First-principles data

Crystal; Space group; Case; Functional; Result
Au3NbTe4 (gold niobium telluride); P-43m, No. 215; W_{Nb}; DD-RSH-CAM; "transition level above valence band (+1/0) 0.86 eV; transition level below conduction band (+1/0) 0.80 eV; transition level above valence band (0/-1) 1.34 eV; transition level below conduction band (0/-1) 0.32 eV"
Mg2ZnO3 (magnesium zinc oxide); P-3m1, No. 164; Al_{Mg}; r2SCAN with HSE06 band edges; "transition level above valence band (+1/0) 4.94 eV; transition level below conduction band (+1/0) 0.02 eV"